crystal  system  method  length of the new H-Sn bond in the product [Å]
Cl-terminated Ge(001)-(2×1)  reaction GeH4(g) + Cl* → H* + GeH3Cl(g) (exchange with a surface group; the two bonds swap partners) at a surface Sn atom next to Ge, 2.56 nm² cell  r2SCAN+rVV10  1.70